Computed values

Task: estimate the LDA+U result for VTaAlScO8 (space group I-4) (remark: doubtful: the cell and its end members may not have kept one structure).
Answer: energy of mixing ΔE_mix (reference states: Sc2TaVO8 and Al2TaVO8, both in space group I-4) 70.24 meV per atom